We ran BEEF-vdW on a gold substitutional on nickel in Hf4NiSi (space group I422, No. 97) (1 in 4) (remark: doubtful: the average over energy may be far from the value at the Fermi level itself, and can even change the other way) and found that its density of states within about 0.4 eV of the Fermi energy is 1.053 states/eV per atom.
When Mn substituting for Cu in BaMgCu2 (space group P63/mmc) (1 in 16) is calculated with optB86b-vdW, the density of states within about 0.4 eV of the Fermi energy is 0.600 states/eV per atom, the near-EF spin polarization is -12.14 % and the maximum site-projected spin moment is 3.684 μB.
When Cd substituting for Ca in Ca2Pd6As3 (space group P31m) (1 in 6) is calculated with DFT-PBEsol, the density of states within about 0.4 eV of the Fermi energy is 0.367 states/eV per atom.
When Cu3OTi3 (space group Fd-3m, No. 227) is calculated with DFT (r2SCAN), the density of states within about 0.4 eV of the Fermi energy is 0.861 states/eV per atom.
When Zr2Te3Se (space group Cm) is calculated with vdW-DF3-opt2, the density of states within about 0.4 eV of the Fermi energy is 0.305 states/eV per atom and the enthalpy of mixing ΔH_mix from the C2/m end members ZrTe2 and ZrSe2 is -8.516 meV atom⁻¹.
When a neutral antimony vacancy (next to 3 Pt and 1 Sb) in Pt3RhSb8 (space group R-3, No. 148) (24-atom cell) is calculated with OFR2, the density of states within about 0.4 eV of the Fermi energy is 0.409 states/eV per atom.
When Ca3Cu2Sb4Zn2 (space group P-3m1, No. 164) is calculated with hybrid DFT (HSE06) (remark: doubtful: the average over energy may be far from the value at the Fermi level itself, and can even change the other way), the density of states within about 0.4 eV of the Fermi energy is 0.021 states/eV per atom.
We ran r²SCAN+SOC on a lead substitutional on zirconium in N3Sc2Zr (space group P-3m1, No. 164) (1 in 4) and found that its density of states within about 0.4 eV of the Fermi energy is 0.184 states/eV per atom.